{"formula": "uncovered cubic TaN(100) in a distorted form", "case": "full inhibitor layer of butylphosphonic acid (bound by BuPO3H2 → PC4H10O3* + ½ H2), surface cell area 1.54 nm², 5.2 molecules nm⁻²", "xc": "r2SCAN+rVV10", "remark": "its electronic state is in doubt; r2SCAN+rVV10's magnetism here may be an artefact", "mean O-Ta bond length to the surface [angstrom]": 2.13, "mean Bader charge summed over the atoms of a molecule's largest adsorbed fragment [e]": -0.70, "Δμ_z of the cell relative to the uninhibited surface, with z along the outward normal and positive meaning positive end outward [e Å]": 0.45}